Q: What does vdW-DF2 give for AlHMe2 adsorbed on bare Mo(110) (adsorbed without dissociation, 0.89/nm²) (remark: partly dissociated, with a bond stretched by over 18%; at best metastable, as a reacted form is lower in r2SCAN+rVV10)?
A: The shortest H(adsorbate)-Mo(surface) bond length is 1.86 Å.